DFT results

According to HSE06 on r²SCAN geometries, ordered O-for-Ge substitution (1 per 16 Ge sites) in Ge (Fd-3m, No. 227) (charge-neutral Ge15O supercell, space group Imm2, [111] tensile loading, all other stresses zero) (remark: the cell distorts with no load, and only one orientation of that was followed; on a coarse k-mesh that may miss the band edges) has an E_LUMO − E_HOMO at the r²SCAN σ_max (0 in case of carrier doping by the impurity) of 0.00 eV.